compound, case, theory, remark, zinc-67 quadrupolar coupling C_Q [MHz], η_Q
amorphous InGaZnO4 (cooled at 3 K/ps), "Zn atom (bonded to 4 O; to 5 O without the defect; 2.32 Å from the defect) at an O vacancy (charge 0; the missing O was bonded to 1 In, 1 Ga and 2 Zn; nearest metals Zn at 1.7 Å, Ga at 1.8 Å, Zn at 2.3 Å, In at 2.4 Å and Zn at 2.9 Å)", r2SCAN, such values missed their lab check; a learned potential made the glass, 20.3, 0.87